With ωB97M-V/SMD//B3LYP-D4 with 12 explicit outer waters plus a DLPNO-CCSD(T) correction found without them, we obtain for the aqueous equilibrium [In(H2O)6]³⁺ + C5H8NO2⁻ ⇌ [In(C5H8NO2)(H2O)4]²⁺ + 2 H2O (ligand, in any protonation state: L-prolinate) (remark: the same calculation in ωB97M-V/SMD missed its lab check; the method's mean absolute error on like measurements is 2.3 log units) a log10 K_assoc at T = 25 °C of 12.3.